First-principles data

With r²SCAN molecular dynamics, we obtain for the recoil ejection of NH from the surface of rearranged NH2/NH-functionalized a-Si3N4 surface (10.53 eV center-of-mass recoil of NH along the outward normal, with its N atom 2.12 Å below the highest atom and 2 N-Si bonds to the substrate, cell area 1.16 nm², T = 0 K, one trajectory) (remark: a learned potential made the glass) a NH displacement along the outward normal at t = 57.8 fs of 3.50 Å, a NH displacement along the outward normal at t = 72.8 fs of 4.03 Å and a NH displacement along the outward normal at t = 87.8 fs of 4.53 Å.